orthorhombic antipolar Hf0.5Zr0.5O2 (space group No. 61, Pbca) containing magnesium on 3.12% of its cation sites and charge-balancing oxygen vacancies on 1.56% of its O sites, film constrained in plane to the (001) net of the polar phase, biaxially strained by +3%, own lowest-energy orientation, alloy modeled by one Zr16Hf15MgO63 SQS / GGA-PBEsol (remark: not checked against measurements) / calculated band gap (counting any defect levels): 3.79 eV
reaction Ru(cymene)(tmm)* → Ru(cyclo[C(C(CH3)2)CHCHC(CH3)CHCH])(tmm)* + H* on Ru(0001) precovered with 10.1 H per nm², 1.59 nm² cell, cymene: p-cymene, tmm: trimethylenemethane / harmonic transition-state theory on optB88-vdW//rev-vdW-DF2 (remark: the same calculation in rev-vdW-DF2 missed its lab check on clean surfaces' barriers; the search may have missed a lower arrangement of the layer; may be too fast, as any rise to the separated fragments isn't counted) / log10 of the forward rate constant in s⁻¹ (200 °C): 10.7 / log10 of the forward rate constant in s⁻¹ (300 °C): 11.1 / log10 of the forward rate constant in s⁻¹ (400 °C): 11.4
O on N's site with added H near the interface of Al2SiO5 on GaN(0001), 4.1 Å into the GaN from interface 1, the Ga face, (0001), of GaN against Al2SiO5 / HISS (remark: one site in one model; one charge is only metastable; its depth differs with its charge; the same calculation in HSE06 missed its lab check) / transition level above valence band of GaN (+2/+1): 4.13 eV
clean Ir(111), surface Ir atom (bonded to 9 Ir, and to N of the adsorbate; 0.1 Å above the adsorbate-free surface's top heavy atom; one of 2 alike) beside intact adsorbed Al(NMe2)3, coverage 0.98 × 10¹⁴ cm⁻² / r²SCAN on r²SCAN+rVV10 geometries / Bader charge of Ir (ground state): 0.06 e / Bader charge of Ir (with the core hole, counting its charge): -0.09 e
cubic Y2O3 [Ia-3], Si on Y's site next to Si on Y's site, charge +1, spin 1/2, on the Y site with 6 O at a mean 2.28 Å and the Y site with 6 O at a mean 2.28 Å, about C1 symmetry, nucleus: O with 4 Y at 2.22 to 2.39 Å, 2.39 Å from the atom with the most spin / r²SCAN on HSE06 geometries (remark: this charge is never the stable one; in a test radical the isotropic part was over 25% off the all-electron value) / isotropic ¹⁷O hyperfine coupling a: -18.8 MHz / axial ¹⁷O hyperfine coupling b (A∥ = a + 2b): -3.70 MHz
beta-Ga2O3, Ca_Ga–N_O, charge +3, spin 1/2, on the O site with 3 Ga at a mean 1.91 Å and the Ga site with 6 O at a mean 2.00 Å, about C1 symmetry, nucleus: Ga with 4 O at 1.78 to 2.02 Å, 2.76 Å from the atom with the most spin / r²SCAN on HSE06 geometries (remark: the isotropic part lacks core polarization; in a test radical the isotropic part was over 25% off the all-electron value) / isotropic ⁶⁹Ga hyperfine coupling a: 62.9 MHz / axial ⁶⁹Ga hyperfine coupling b (A∥ = a + 2b): 6.22 MHz
reaction Rh(CH2CHCH2)(CO)2* → Rh(CO)2* + CH2CHCH2* on Si-terminated MnP-type RhSi(011) (axes b < a < c) precovered with 7.6 CH3 per nm², surface cell area 1.58 nm² / harmonic transition-state theory on r²SCAN+rVV10//rev-vdW-DF2 (remark: the same calculation in rev-vdW-DF2 missed its lab check on clean surfaces' barriers; the layer rearranges into a higher form than its reference, and a lower one may exist; the saddle has no imaginary mode on a rigid slab; the search may have missed a lower arrangement of the layer; may be too fast, as any rise to the separated fragments isn't counted) / log10 of the forward rate constant in s⁻¹ (200 °C): 10.7 / log10 of the forward rate constant in s⁻¹ (300 °C): 11.3 / log10 of the forward rate constant in s⁻¹ (400 °C): 11.6
the reaction AlI3* → AlI2* + I* on Al-terminated γ-TiAl(110) precovered with 8.8 Cl per nm², 1.37 nm² cell / optB88-vdW//rev-vdW-DF2 (remark: the same calculation in rev-vdW-DF2 missed its lab check on clean surfaces' barriers; the layer has a lower arrangement that the search missed; the surface itself rearranges; the layer rearranges into a higher form than its reference, and a lower one may exist; the search may have missed a lower arrangement of the layer; may include a further rebuilding of the surface; the layer is metastable; any barrier to entering the layer is left out) / energy of the transition state relative to the gas-phase reactant: -0.88 eV
orthorhombic Cu3Al [Pmmn, No. 59], O at a vacancy of Cu near Cu on Al's site, cell chosen so that a < b / r²SCAN (remark: not checked against measurements) / formation energy relative to that of interstitial O next to a vacancy of Al: -0.67 eV
SiO2 on Si(111) (model 2), O atom (bonded to 2 Si at 1.61 to 1.66 Å with an angle of 140°; 3.8 Å from the defect's centre; at the interface) at a Si dangling bond (backed by three Si, a centre of the Pb family) (charge 0; spin moment 1 μB; 1.6 Å into the Si from the interface) in a stack / r²SCAN ΔSCF on HSE06 geometries (remark: atoms' shifts narrowly missed their lab check; one small model of the interface; the mean of any spin-split line) / core-level O 1s binding-energy shift (relative to the mean line inside the amorphous SiO2 without the defect): -1.02 eV
rock-salt MgO, Re_Mg center, total spin moment of 3 μB in the +2 charge state and 2 μB in the +1 charge state / HSE06 + one-dimensional multiphonon theory (remark: from an extrapolated curve; other routes probably dominate; such values missed their lab check badly, and real capture can be far faster) / direct multiphonon capture cross-section at 300 K (electron capture at charge +2): 3.3e-24 cm² / direct multiphonon capture cross-section at 150 K (electron capture at charge +2): 4.1e-24 cm² / direct multiphonon capture cross-section at 450 K (electron capture at charge +2): 5.5e-24 cm² / direct multiphonon capture coefficient at 300 K (electron capture at charge +2): 6.4e-17 cm³/s / activation energy of the capture cross-section near 300 K (electron capture at charge +2): 0.02 eV
Se on S's site beside a vacancy of S across the layer in free-standing monolayer 2H-MoS2 / dielectric-dependent range-separated hybrid r²SCAN / most stable charge with Fermi level in mid gap: 0.00 e / highest stable charge: 1 e / lowest stable charge: -1 e
amorphous InGaZnO_x (In/Ga/Zn molar ratio 2/1/2), Zn atom (neighbours O at 1.90, 2.01 and 2.03 Å; H at 1.57 Å; nearest metal Zn at 2.79 Å; 1.57 Å from the defect) at an O vacancy with one H 3.2 Å away (charge -1; as H on metal; the missing O was bonded to 1 In, 1 Ga and 2 Zn; the metals nearest to the vacant site are Ga at 1.5 Å, In at 1.9 Å, Zn at 2.2 Å, In at 3.0 Å and In at 3.6 Å) / HSE06 ΔSCF on r²SCAN geometries (remark: not checked against measurements; a learned potential made the glass; metals trap two of the electrons, and in HSE06 such forms are almost never as stable as charge +1; without the cell's charged background, about 0.2 eV higher per unit of positive charge) / core-level Zn 2p binding-energy shift (relative to its element's mean in the defect-free film): 0.18 eV
O dangling bond (backed by one Si) with added H near the interface of amorphous SiO2 on monolayer MoS2, 0.7 Å into the a-SiO2 from interface 2 / HSE06+D3(BJ) (remark: one site in one model; includes a wider rearrangement of the stack; a lower structure may be missing; this method missed its lab check) / binding energy (positive if bound) relative to interstitial H 5.1 Å into the amorphous SiO2 (Fermi level at mid-gap of monolayer MoS2): 3.36 eV / binding energy (positive if bound) relative to interstitial H 5.1 Å into the amorphous SiO2 (Fermi level at the CBM of monolayer MoS2): 2.91 eV
GaAs(110), with one OH on each top Ga and one H on each top As, reaction O-H* + TiCl4 → O-TiCl3* + HCl (first ligand exchange), 1.35 nm² cell / r²SCAN+rVV10 / Bader charge of the reacting O atom at the transition state: -1.18 e / Bader charge of the reacting H atom at the transition state: 0.51 e / Bader charge of the reacting Ti atom at the transition state: 2.10 e / Bader charge of the reacting Cl atom at the transition state: -0.59 e
amorphous InGaZnO_x (In/Ga/Zn molar ratio 4/1/1), O atom (neighbours In at 2.19 Å (which has 5 O), In at 2.25 Å (5 O), In at 2.29 Å (5 O), In at 2.32 Å (6 O); 1.68 Å from the defect) at an O vacancy (charge +2; the missing O was bonded to 4 In; nearest metals In at 2.0 Å, In at 2.3 Å, In at 2.5 Å, In at 2.6 Å and In at 3.1 Å), 1 eV line broadening, absolute energy scale set by the measured peak of ZnO / r²SCAN with half a core hole (remark: such values missed their lab check; a learned potential made the glass; includes a lasting rearrangement of the glass) / onset of the O K-edge absorption (where the cross-section reaches 0.25 Mb): 531.08 eV / centroid of the O K-edge absorption (over 528 to 548 eV): 537.96 eV / peak energy of the O K-edge absorption (1st of 3 peaks): 533.5 eV / peak energy of the O K-edge absorption (2nd of 3 peaks): 538.5 eV / peak energy of the O K-edge absorption (3rd of 3 peaks): 543.3 eV
polar orthorhombic (Pca21) Hf0.5Zr0.5O2 with Al on 6.25% of the cation sites and Cl on 3.12% of the anion sites, 0 GPa, Hf15Zr15Al2O62Cl2 quasirandom supercell, single configuration / r²SCAN (remark: not checked against measurements) / lattice constant a: 5.334 Å / lattice constant b: 5.052 Å / lattice constant c: 5.095 Å
orthorhombic ZrSi2 [Cmcm, No. 63], atomic site-swapping disorder, direction-averaged, atomic motion neglected, long-range order 0.76, ordered limit 1, random limit 0 / LDA + Kubo-Greenwood on PBEsol geometries (remark: not checked against measurements; the lattice partly rebuilt itself on relaxing) / residual resistivity: 196 μΩ cm
FeCl2(10-14), top Fe atom (originally bonded to 5 Cl) carrying 1 py (py = pyridine), 1.50 nm² cell / r²SCAN+rVV10 / Bader charge of the Fe atom: 1.34 e / total Bader charge of the ligands: 0.10 e / outward displacement of the Fe atom: 0.34 Å / length of the Fe atom's shortest bond to the surface: 2.38 Å / number of the Fe atom's remaining bonds to the surface: 5
cubic ordered AlSb0.125As0.875 [F-43m, No. 216], Mg_i center, alloy with ordered site occupancies / r²SCAN with HSE06 band edges (remark: a lower state may be missing; a further charge may be stable) / highest stable charge: 2 e
protonolysis reaction B(CH3)(OCH3)2(g) + CH3OH(g) → B(OCH3)3(g) + CH4(g) / transition-state theory with Eckart tunneling on ωB97M-V//ωB97X-D3(BJ) (remark: this method missed its lab check on rates) / log10 of the reaction probability per collision (100 °C, high-pressure limit): -24.3 / log10 of the reaction probability per collision (200 °C, high-pressure limit): -20.5 / log10 of the reaction probability per collision (300 °C, high-pressure limit): -17.9 / log10 of the reaction probability per collision (400 °C, high-pressure limit): -16.1
gaseous Cu(acac)(NCMe), name: (acetonitrile)(acetylacetonato)copper / G0W0@ωB97X-D3(BJ)//ωB97X-D3(BJ) (remark: not checked against measurements) / binding energy of occupied level 25 (counted from the highest, with levels of like energy grouped): 29.8 eV / binding energy of occupied level 26 (counted from the highest, with levels of like energy grouped): 30.3 eV
a Si vacancy near the interface of HfSiO4 on Si(001), 1.8 Å into the Si from interface 1, the upper (001) face of Si against HfSiO4, at a site bonded to 4 Si / TASK (remark: one site in one model; the defect moves or rebonds away from this site; includes a wider rearrangement of the stack; not converged with the cell's size; the same calculation in HSE06 missed its lab check) / transition level above valence band of Si (0/-2): 0.39 eV
clean Ta(110), surface Ta atom (bonded to 10 Ta, and to F and Cl of the adsorbate; level with the adsorbate-free surface's top heavy atom; one of 2 alike) beside reacted ClF3 (split into Cl (on Ta) and 3 × F (on Ta)), coverage 0.81 × 10¹⁴ cm⁻² / r²SCAN ΔSCF on r²SCAN+rVV10 geometries (remark: its lab check passed, but had no case like this; other products may be lower) / core-level Ta 4f7/2 binding energy (from the Fermi level, calibrated to one measured line): 22.28 eV / core-level Ta 4f7/2 binding-energy shift (relative to the substrate's own line): 0.71 eV / initial-state part of the Ta 4f7/2 shift (relative to the substrate's own line): 0.83 eV / final-state (screening) part of the Ta 4f7/2 shift (relative to the substrate's own line): -0.12 eV
theta-Al2O3, Hf_Al–V_Al, lowest-energy structure taken separately for each charge / DD-r²SCAN (remark: the supercell may bias an open shell's anisotropy; not checked against measurements) / lowest principal value of the elastic dipole (positive if it expands the crystal) (charge -1, Fermi level at the valence band top): -4.2 eV / middle principal value of the elastic dipole (positive if it expands the crystal) (charge -1, Fermi level at the valence band top): 14.2 eV / highest principal value of the elastic dipole (positive if it expands the crystal) (charge -1, Fermi level at the valence band top): 20.5 eV
amorphous InGaZnO_x (In/Ga/Zn molar ratio 3/1/1), O atom (bonded to 4 In; 3.25 Å from the defect) at an O vacancy holding one H (charge +1; as H on metal; the missing O was bonded to 4 In; nearest metals In at 2.1 Å, In at 2.2 Å, In at 2.6 Å, In at 2.6 Å and In at 3.7 Å) / r²SCAN (remark: not checked against measurements; a learned potential made the glass; without the cell's charged background, about 0.2 eV higher per unit of positive charge; with the core hole its sign may differ) / initial-state O 1s binding-energy shift (relative to its element's mean in the defect-free film): 0.50 eV / initial-state O 1s binding-energy shift (relative to the same atom without the defect): 0.08 eV
hydrogen-passivated germanium (110) surface outside the reaction site, reaction CH3* + H* → CH4(g) (recombinative desorption) at two top atoms that face each other across a trough (Ge-CH3 and Sn-H), 1.36 nm² surface cell / HSE06-D3(BJ)//r²SCAN+rVV10 (remark: not checked against measurements) / reaction energy (to the separated products): 1.03 eV / reaction energy (to the adsorbed products, before desorption): 0.84 eV / desorption energy of the gaseous product: 0.19 eV
InN(0001):H, reaction CH3(g) + H* → CH4(g) (abstraction by a radical) at a surface In atom, fractional H surface coverage 0.75, slab supercell with 1.30 nm² surface area per side / HSE06-D3(BJ)//r²SCAN+rVV10 (remark: not checked against measurements; its electronic state is in doubt) / reaction energy (from the separated reactants to the separated products): -2.22 eV / reaction energy (from the separated reactants to the adsorbed products, before desorption): -2.57 eV / desorption energy of the gaseous product: 0.34 eV
Cl-terminated Si(100)-(2×1) (one Cl per dimer atom), etch step (*Si)2(*SiCl)CCl + HCl(g) → (*Si)2CHCl + *SiCl2 (HCl breaking the C-Si dimer bond; C in place of the reacting Si atom), 1.18 nm² surface cell / rev-vdW-DF2//r²SCAN+rVV10 (remark: not checked against measurements) / adsorption energy before reaction (negative if bound): -0.14 eV / reaction energy (from the separated reactants to the product): -1.26 eV
cubic BAs [F-43m, No. 216], tensile loading in the [210] direction, uniaxial stress state / GGA-PBEsol (remark: not checked against measurements) / engineering tensile strain at the peak stress: 22.5 %
(Mg, Zr) co-doped layered hexagonal AlN with 8.33% Mg and 8.33% Zr on the cation sites, layers held flat, lattice-matched in plane to wurtzite (0001), biaxially strained by 0%, one SQS supercell (Al40Mg4Zr4N48) / r²SCAN+rVV10 (remark: not checked against measurements) / energy relative to the wurtzite film: 323.0 meV per formula unit
reaction Al(N(CH3)2)2(dmap)* → Al(N(CH3)2)2* + dmap* on Al-terminated Ni2Al3(10-11), dmap: 1-dimethylamino-2-propoxide / harmonic transition-state theory on optB88-vdW//rev-vdW-DF2 (remark: the same calculation in rev-vdW-DF2 missed its lab check on barriers; the barrier may be too low, as DFT didn't follow the whole path) / log10 of the forward rate constant in s⁻¹ (200 °C): 7.0 / log10 of the forward rate constant in s⁻¹ (300 °C): 8.1 / log10 of the forward rate constant in s⁻¹ (400 °C): 8.9 / log10 of the backward rate constant in s⁻¹ (300 °C, per site at unit coverages): 7.9 / log10 of the reaction probability per collision from the gas (300 °C): 0.0